DFT results

gas-phase dissociation PH2Me → PHMe + H
functional: B2GP-PLYP-D3(BJ)//ωB97X-D3(BJ)
remark: not checked against measurements
bond dissociation energy at 0 K: 3.33 eV